DFT-r2SCAN predicts that Y12Ni6Sb in Im-3 has a local magnetic moment on Ni of 0.05 Bohr magnetons.
DFT-r2SCAN gives Sc3Mg3Pd2Pt in No. 189 a V/N of 19.1 A^3/atom.